DFT results

MACE-MPA-0 (machine-learned potential) run on Ca3Mg4La (space group P4/mmm, no. 123) finished: lowest zone-centre optic mode frequency (negative when imaginary) = 56.92 cm^-1
BLYP run on VMoO5 (space group Cm) (remark: doubtful: it includes the strain energy of another functional's geometry) finished: formation energy per atom = -2.23 eV per atom